Within r2SCAN+rVV10, Mo(CO)6 adsorbed on Pt(111) (clean surface) (1.07 nm² cell) (remark: a lower, reacted state exists; its electronic state is in doubt) is found to have a shortest distance from the molecule's C to the surface's Pt of 1.94 Å, a shortest distance from the molecule's Mo to the surface's Pt of 2.86 Å, an adsorption-induced elongation of the molecule's longest-stretched Mo-C bond of 12 % and a Bader net charge of the adsorbate of 0.10 e.